Calculated properties

1. MgS [F-43m]: TDDFT on the F centre (PBE0, in an embedded cluster) TDDFT mean energy of the F-centre absorption band 2.97 eV, F-centre excitation energy (lowest band component, TD-DFT) 2.97 eV, F-centre absorption band splitting by time-dependent density functional theory 0.00 eV
2. rhombohedral Rb4CaBr6 [R-3c, rhombohedral]: TDDFT on the F centre (PBE0, in an embedded cluster) TDDFT mean energy of the F-centre absorption band 2.19 eV, F-centre excitation energy (lowest band component, TD-DFT) 2.09 eV, F-centre absorption band splitting by time-dependent density functional theory 0.20 eV
3. tetragonal K3Mg2F7 [I4/mmm, tetragonal]: TDDFT on the F centre (PBE0, in an embedded cluster) TDDFT mean energy of the F-centre absorption band 3.79 eV, F-centre excitation energy (lowest band component, TD-DFT) 3.64 eV, F-centre absorption band splitting by time-dependent density functional theory 0.46 eV
4. tetragonal ordered LiBr0.5Cl0.5 [P4/mmm, tetragonal]: TDDFT on the F centre (PBE0, in an embedded cluster) TDDFT mean energy of the F-centre absorption band 3.35 eV, F-centre excitation energy (lowest band component, TD-DFT) 3.30 eV, F-centre absorption band splitting by time-dependent density functional theory 0.08 eV
5. RbLiS [P4/nmm]: TDDFT on the F centre (PBE0, in an embedded cluster) TDDFT mean energy of the F-centre absorption band 2.62 eV, F-centre excitation energy (lowest band component, TD-DFT) 2.448 eV, F-centre absorption band splitting by time-dependent density functional theory 0.26 eV
6. matlockite-type BaIF [P4/nmm]: TDDFT on the F centre (PBE0, in an embedded cluster) TDDFT mean energy of the F-centre absorption band 2.31 eV, F-centre excitation energy (lowest band component, TD-DFT) 2.27 eV, F-centre absorption band splitting by time-dependent density functional theory 0.10 eV
7. lime (calcium oxide): TDDFT on the F centre (PBE0, in an embedded cluster) TDDFT mean energy of the F-centre absorption band 3.79 eV, F-centre excitation energy (lowest band component, TD-DFT) 3.79 eV, F-centre absorption band splitting by time-dependent density functional theory 0.00 eV
8. tetragonal Cs3Ca2Cl7 [I4/mmm, tetragonal]: TDDFT on the F centre (PBE0, in an embedded cluster) TDDFT mean energy of the F-centre absorption band 2.28 eV, F-centre excitation energy (lowest band component, TD-DFT) 2.10 eV, F-centre absorption band splitting by time-dependent density functional theory 0.52 eV
9. cubic ordered CaTe0.25S0.75 [Pm-3m, cubic]: TDDFT on the F centre (PBE0, in an embedded cluster) TDDFT mean energy of the F-centre absorption band 2.84 eV, F-centre excitation energy (lowest band component, TD-DFT) 2.84 eV, F-centre absorption band splitting by time-dependent density functional theory 0.00 eV
10. tetragonal ordered SrSe0.2S0.8 [I4/mmm, tetragonal]: TDDFT on the F centre (PBE0, in an embedded cluster) TDDFT mean energy of the F-centre absorption band 2.50 eV, F-centre excitation energy (lowest band component, TD-DFT) 2.41 eV, F-centre absorption band splitting by time-dependent density functional theory 0.14 eV
11. tetragonal KLiO [P4/nmm, tetragonal]: TDDFT on the F centre (PBE0, in an embedded cluster) TDDFT mean energy of the F-centre absorption band 3.89 eV, F-centre excitation energy (lowest band component, TD-DFT) 3.519 eV, F-centre absorption band splitting by time-dependent density functional theory 0.55 eV
12. rhombohedral K4MgCl6 [R-3c, rhombohedral]: TDDFT on the F centre (PBE0, in an embedded cluster) TDDFT mean energy of the F-centre absorption band 2.78 eV, F-centre excitation energy (lowest band component, TD-DFT) 2.56 eV, F-centre absorption band splitting by time-dependent density functional theory 0.45 eV